We ran r2SCAN+rVV10 on AgAlSeS in Cc and found that its enthalpy of formation is -0.80 eV atom⁻¹.